Calculated properties

When ZnCdGa4O8 (space group F-43m) ((001)-plane biaxial strain: -4.5%) is calculated with GGA-PBEsol, the energy relative to the unstrained cell is 27.64 meV/atom and the mean in-plane stress, positive in tension is -9.066 GPa. We ran revPBE+D3(BJ) on PbCdI4 (space group P3m1) ((0001)-plane biaxial strain: +1.2%) and found that its energy relative to the unstrained cell is 1.161 meV/atom and its mean in-plane stress, positive in tension is 0.428 GPa. When alpha-cristobalite SiO2 (space group P41212) ((100)-plane biaxial strain: +1%) is calculated with non-SCC DFTB (tight binding), the energy relative to the unstrained cell is 0.397 meV/atom and the mean in-plane stress, positive in tension is 0.476 GPa. We ran MACE-MPA-0 (machine-learned potential) on Pd4GeSi3 (space group Pm) (under uniaxial strain of +2% in the [100] direction, other dimensions fixed) and found that its energy relative to the unstrained cell is 3.966 meV/atom and its uniaxial stress, positive in tension is 4.074 GPa. When SrCa3Hg2Sn2 (space group P-4m2) (+3% [001] uniaxial strain) is calculated with PET-MAD-S 1.6 (machine-learned potential), the energy relative to the unstrained cell is 6.651 meV/atom and the uniaxial stress, positive in tension is 2.426 GPa. We ran PET-MAD-S 1.6 (machine-learned potential) on Y2ScInN4 (space group R3m) ((0001)-plane biaxial strain: -4.5%) and found that its energy relative to the unstrained cell is 70.47 meV/atom and its mean in-plane stress, positive in tension is -20.18 GPa. When InGaSb2 (space group P3m1) ((10-10)-plane biaxial strain: -2.4%) is calculated with MACE-MPA-0 (machine-learned potential), the energy relative to the unstrained cell is 9.834 meV/atom and the mean in-plane stress, positive in tension is -2.022 GPa. When GaAl2N3 (space group Immm) (+1% biaxial strain in the (001) plane) is calculated with GGA-PBE, the energy relative to the unstrained cell is 3.134 meV/atom and the mean in-plane stress, positive in tension is 5.742 GPa. When trigonal Te (space group P3221) (-0.8% [1-100] uniaxial strain) is calculated with SevenNet-l3i5 (machine-learned potential), the energy relative to the unstrained cell is 0.048 meV/atom and the uniaxial stress, positive in tension is -0.056 GPa. When Hg3ZnTe4 (space group P-4m2) ((001)-plane biaxial strain: -1.2%) is calculated with Stillinger-Weber (force field), the energy relative to the unstrained cell is 1.657 meV/atom and the mean in-plane stress, positive in tension is -0.688 GPa. When a two-dimensional (2D) nanosheet of HfPtSe2Te2 (in-plane εxx = εyy = +1.5%) is calculated with DFT-LDA, the energy relative to the unstrained cell is 4.288 meV/atom and the mean in-plane stress, positive in tension is 1.162 N/m. We ran PET-MAD-S 1.6 (machine-learned potential) on HfMoCo2Si2 (space group Pmc21) ((001)-plane biaxial strain: +1.5%) and found that its energy relative to the unstrained cell is 6.533 meV/atom and its mean in-plane stress, positive in tension is 5.203 GPa. We ran PET-OMat-S (machine-learned potential) on MgCdZn2Te4 (space group Cm) (+1.5% biaxial strain in the (001) plane) and found that its energy relative to the unstrained cell is 2.564 meV/atom and its mean in-plane stress, positive in tension is 0.827 GPa. When In3GaTeSe3 (space group P3m1) (+2% [0001] uniaxial strain) is calculated with PET-MAD-S 1.6+D3(BJ) (machine-learned potential), the energy relative to the unstrained cell is 1.262 meV/atom and the uniaxial stress, positive in tension is 0.645 GPa. When Co4GeSi3 (space group P21) (under +2.25% shear between [100] and [010]) is calculated with SevenNet-l3i5 (machine-learned potential), the energy relative to the unstrained cell is 1.579 meV/atom and the shear stress is 1.988 GPa. When Al3P2As (space group P-3m1) ((0001)-plane biaxial strain: +1%) is calculated with MACE-MPA-0 (machine-learned potential), the energy relative to the unstrained cell is 1.642 meV/atom and the mean in-plane stress, positive in tension is 1.548 GPa. When Ag3Cu3Sn2 (space group Pmm2) ((100)-plane biaxial strain: -0.75%) is calculated with GGA-PBEsol (remark: doubtful), the energy relative to the unstrained cell is 0.554 meV/atom. We ran SevenNet-l3i5+D3(BJ) (machine-learned potential) on CdZnS2 (space group P3m1) (-1% [0001] uniaxial strain) and found that its energy relative to the unstrained cell is 0.607 meV/atom and its uniaxial stress, positive in tension is -0.863 GPa. When Nb5C6 (space group P63/mcm) (+3.6% shear strain between [11-20] and [0001]) is calculated with PET-OMat-S (machine-learned potential), the energy relative to the unstrained cell is 5.788 meV/atom and the shear stress is 4.241 GPa. When TiTaNbRu3 (space group Amm2) ((010)-plane biaxial strain: -3.6%) is calculated with PET-OMAD-S (machine-learned potential), the energy relative to the unstrained cell is 46.12 meV/atom and the mean in-plane stress, positive in tension is -14.91 GPa. We ran GGA-PBE on Si2CGe (space group P-4m2) (-2% [100] uniaxial strain) (remark: doubtful) and found that its energy relative to the unstrained cell is -1.575 meV/atom. We ran MACE-MPA-0 (machine-learned potential) on GaAlO3 (space group R3c) ((0001)-plane biaxial strain: +0.8%) and found that its energy relative to the unstrained cell is 1.811 meV/atom and its mean in-plane stress, positive in tension is 3.852 GPa. We ran SevenNet-l3i5 (machine-learned potential) on K3CrF7 (space group P4/mbm) (-1.5% uniaxial strain along [100]) and found that its energy relative to the unstrained cell is -0.105 meV/atom and its uniaxial stress, positive in tension is -0.565 GPa. We ran rev-vdW-DF2 on W3MoS4Te4 (space group P3m1) ((0001)-plane biaxial strain: +2%) (remark: doubtful) and found that its energy relative to the unstrained cell is 10.11 meV/atom. When YScGa4N6 (space group Cm) ((001)-plane biaxial strain: -1.2%) is calculated with MACE-MPA-0 (machine-learned potential), the energy relative to the unstrained cell is 3.021 meV/atom and the mean in-plane stress, positive in tension is -3.201 GPa. When La3Ti2AlO9 (space group P4/mmm) ((100)-plane biaxial strain: -1%) is calculated with PET-MAD-S 1.6 (machine-learned potential), the energy relative to the unstrained cell is 2.855 meV/atom and the mean in-plane stress, positive in tension is -3.939 GPa. We ran PBE+D3(BJ) on ZrSnSSe3 (space group P3m1) ((0001)-plane biaxial strain: +1%) and found that its energy relative to the unstrained cell is 1.979 meV/atom and its mean in-plane stress, positive in tension is 1.306 GPa. When Pd3Rh3SbBi5 (space group Cm) (-1.2% [010] uniaxial strain) is calculated with MACE-MPA-0 (machine-learned potential), the energy relative to the unstrained cell is 0.631 meV/atom and the uniaxial stress, positive in tension is -0.752 GPa. When wurtzite ZnO ((11-20)-plane biaxial strain: +1.5%) is calculated with PET-OMAD-S (machine-learned potential), the energy relative to the unstrained cell is 2.918 meV/atom and the mean in-plane stress, positive in tension is 2.703 GPa. We ran r²SCAN+D3(BJ) on W4Se7Te (space group Pm) ((001)-plane biaxial strain: +1.6%) and found that its energy relative to the unstrained cell is 7.309 meV/atom and its mean in-plane stress, positive in tension is 3.439 GPa. We ran SevenNet-0 (machine-learned potential) on ScPb2NbO6 (space group Pmm2) (+3% shear strain between [010] and [001]) (remark: doubtful: the cells may differ in a second way, such as a distortion that only some of them made, so their differences needn't come from the stated change) and found that its energy relative to the unstrained cell is 1.578 meV/atom and its shear stress is 1.176 GPa. We ran GGA-PBE on CaCO3 (space group Pnma) ((010)-plane biaxial strain: -1%) and found that its energy relative to the unstrained cell is 1.032 meV/atom and its mean in-plane stress, positive in tension is -0.983 GPa.